γ-InSe (R3m) with P on 3.12% of the Se sites (5.3×10²⁰ cm⁻³), bulk layered crystal, periodic array of neutral dopants, site beside 3 In (in its layer's lower half, along z), at the undoped r2SCAN+rVV10 lattice, site symmetry 3m, no spin-orbit coupling by HSE06 on r²SCAN+rVV10 geometries (remark: not checked against measurements; another form is close in energy, and other methods may prefer it) -> shift caused by doping in the lowest of the levels split from the top of the valence band -0.518 eV, spectral weight of the lowest VBM-derived level 10 %, energy of the second-lowest VBM-derived level in the doped crystal relative to the undoped VBM 0.192 eV, share of the valence-band-edge spectral weight in the second-lowest split level 89 %
β-Ga2O3:Se (C2/m) with [Se] = 3.2×10²¹ cm⁻³ (5.56% of the O sites), neutral-dopant supercell, site adjacent to 3 Ga atoms (1 on tetrahedral sites), cell held at the pristine r2SCAN lattice, spin-orbit coupling omitted by TASK on r²SCAN geometries (remark: not checked against measurements; the valence band edge is ill-defined) -> shift caused by doping in the lowest of the levels split from the top of the valence band -0.220 eV, spectral weight of the lowest VBM-derived level 57 %, energy of the second-lowest VBM-derived level in the doped crystal relative to the undoped VBM 1.079 eV, share of the valence-band-edge spectral weight in the second-lowest split level 25 %
Si (Fd-3m) with Zn on 1.56% of the Si sites (7.7×10²⁰ cm⁻³), periodic array of neutral dopants, at the undoped r2SCAN lattice, no spin-orbit coupling by r2SCAN (remark: not checked against measurements) -> shift caused by doping in the lowest of the levels split from the top of the valence band -0.522 eV, spectral weight of the lowest VBM-derived level 23 %, energy of the second-lowest VBM-derived level in the doped crystal relative to the undoped VBM 0.309 eV, share of the valence-band-edge spectral weight in the second-lowest split level 76 %
3C-SiC (F-43m) with Mg on 3.12% of the C sites (1.5×10²¹ cm⁻³), periodic array of neutral dopants, at the undoped r2SCAN lattice, site symmetry 3m, no spin-orbit coupling by r2SCAN (remark: not checked against measurements; another form is close in energy, and other methods may prefer it) -> shift caused by doping in the lowest of the levels split from the top of the valence band -0.180 eV, spectral weight of the lowest VBM-derived level 78 %, energy of the second-lowest VBM-derived level in the doped crystal relative to the undoped VBM 1.445 eV, share of the valence-band-edge spectral weight in the second-lowest split level 9 %
BP (F-43m) with Cd on 1.56% of the B sites (6.7×10²⁰ cm⁻³), periodic array of neutral dopants, at the undoped r2SCAN lattice, no spin-orbit coupling by LAK on r²SCAN geometries (remark: not checked against measurements; its carriers are neither clearly free nor bound; the valence band edge is ill-defined) -> shift caused by doping in the lowest of the levels split from the top of the valence band -0.339 eV, spectral weight of the lowest VBM-derived level 52 %, energy of the second-lowest VBM-derived level in the doped crystal relative to the undoped VBM 0.452 eV, share of the valence-band-edge spectral weight in the second-lowest split level 45 %
fluorine-doped In2O3 (Ia-3) containing 4.8×10²⁰ cm⁻³ of substitutional F_O (1.04% of that sublattice), periodically repeated neutral dopants, lattice constants fixed at the undoped r2SCAN values, no SOC by TASK on r²SCAN geometries (remark: not checked against measurements) -> shift caused by doping in the lowest of the levels split from the top of the valence band -0.151 eV, spectral weight of the lowest VBM-derived level 8 %, energy of the second-lowest VBM-derived level in the doped crystal relative to the undoped VBM -0.004 eV, share of the valence-band-edge spectral weight in the second-lowest split level 90 %
AlAs (F-43m) with Ge on 1.56% of the As sites (3.4×10²⁰ cm⁻³), periodic array of neutral dopants, at the undoped r2SCAN lattice, no spin-orbit coupling by TASK on r²SCAN geometries (remark: not checked against measurements; its carriers are neither clearly free nor bound; the valence band edge is ill-defined) -> doping-induced shift of the lowest level of the split valence band edge (minority spin) -0.164 eV, spectral weight of the lowest sublevel of the split VB edge for minority spin 40 %, doping-induced shift of the second-lowest level of the split valence band edge (minority spin) 0.196 eV, spectral weight of the next-to-lowest minority-spin level formed by the splitting of the top of the valence band 59 %
cubic BN (F-43m) with C on 6.25% of the N sites (5.3×10²¹ cm⁻³), periodic array of neutral dopants, at the undoped r2SCAN lattice, no spin-orbit coupling by HSE06 on r²SCAN geometries (remark: not checked against measurements) -> shift caused by doping in the lowest of the levels split from the top of the valence band -1.257 eV, spectral weight of the lowest VBM-derived level 15 %, energy of the second-lowest VBM-derived level in the doped crystal relative to the undoped VBM 0.747 eV, share of the valence-band-edge spectral weight in the second-lowest split level 83 %